DFT results

| Formula | Space group | Case | Method | Remark | Result |
|---|---|---|---|---|---|
| polar orthorhombic (Pca21) ZrO2 with N on 6.25% of the anion sites and compensating vacancies on 3.12% of the O sites | - | stress-free, Zr32O58N4 cell | LDA | not checked against measurements; the polar phase is strongly distorted; a more distorted form of the stress-free polar phase is lower | lattice parameter a 5.160 Å; b lattice parameter 5.041 Å; c-axis length 5.060 Å |
| Zr3Cu4Si4 | Immm | r2SCAN structure, axes a < b < c | LAK + Boltzmann transport with a constant mean free path | the same calculation in r2SCAN missed its lab check | single-band carrier concentration at 295 K from the absolute value of the mean RH 2.46 ×10²² cm⁻³; Hall mobility per nanometre of carrier mean free path (T = 295 K) 1.38 cm²/(V s) |
| silicon nitride | P63/m, #176 | β-Si3N4 structure, equibiaxial tensile strain in the (10-10) plane, out-of-plane lattice relaxed | RPBE | - | mean in-plane Cauchy stress at a biaxial strain of 12% 36.9 GPa; mean in-plane Cauchy stress at a biaxial strain of 13% 38.1 GPa |
| O2 adsorbed on the Si-terminated HfSi(210) surface (b < c < a) | - | - | detailed balance with unit sticking on optB88-vdW//rev-vdW-DF2 | the same calculation in rev-vdW-DF2 missed its lab check on binding energies; some starts fell apart, so it may be short-lived | log10(k_des/s⁻¹) at 200 °C -14.9; log10(k_des/s⁻¹) at 300 °C -9.5; log10(k_des/s⁻¹) at 400 °C -5.8 |